| crystal | space group | method | Reuss bulk modulus K$_R$ at 300 K (r2SCAN) [GPa] | experimental value |
|---|---|---|---|---|
| TiVGaC | P-3m1 | r2SCAN, Reuss's bound at 300 K | 158.6 | - |
| ScAlCO | P6$_3$mc | r2SCAN, Reuss's bound at 300 K | 178.6 | - |
| Sr$_2$RuH$_6$ | Fm-3m | r2SCAN, Reuss's bound at 300 K | 46.8 | - |
| ScAuGe | P6$_3$mc | r2SCAN, Reuss's bound at 300 K | 103.7 | - |
| ilmenite-type CaSnO$_3$ | - | r2SCAN, Reuss's bound at 300 K | 129.2 | CaSnO3 (GdFeO3-type perovskite, Pnma): bulk modulus 163 GPa (isothermal, from high-pressure compression) |
| schiavinatoite (NbBO$_4$) | - | r2SCAN, Reuss's bound at 300 K | 262.0 | - |
| Fe$_7$Ga | I4/mmm | r2SCAN, Reuss's bound at 300 K | 155.8 | - |
| Pb$_2$TeSe | R-3m | r2SCAN, Reuss's bound at 300 K | 42.3 | - |